{"formula": "AlGaCuPN4", "sg": "#82", "xc": "r²SCAN", "formation energy [eV per atom]": -0.75}
{"formula": "ZrMgAs2Se6", "sg": "#12", "xc": "r²SCAN+rVV10", "formation energy [eV per atom]": -0.79}
{"formula": "Ga2ReN3", "sg": "P3", "xc": "r²SCAN", "formation energy [eV per atom]": -0.35}
{"formula": "Cr2PtRb2Se4", "sg": "#69", "xc": "r²SCAN+rVV10", "formation energy [eV per atom]": -0.90}
{"formula": "BiSc", "sg": "#194", "xc": "r²SCAN+rVV10", "formation energy [eV per atom]": -0.86}
{"formula": "NiSr3O4", "sg": "#58", "xc": "r²SCAN+U", "formation energy [eV per atom]": -2.56}
{"formula": "MnGa2Si3", "sg": "Cmmm", "xc": "r²SCAN", "formation energy [eV per atom]": -0.06}
{"formula": "Sc2CuTe2F4", "sg": "#12", "xc": "r²SCAN+rVV10", "formation energy [eV per atom]": -2.78}
{"formula": "CrRu3", "sg": "P63/mmc", "case": "no spin", "xc": "r²SCAN", "formation energy [eV per atom]": 0.09}
{"formula": "BiIn3", "sg": "#148", "case": "without spin polarization", "xc": "r²SCAN+rVV10", "formation energy [eV per atom]": 0.01}
{"formula": "CoMoMg", "sg": "#40", "xc": "r²SCAN", "formation energy [eV per atom]": 0.08}
{"formula": "CrTiB4", "sg": "#191", "xc": "r²SCAN", "formation energy [eV per atom]": -0.72}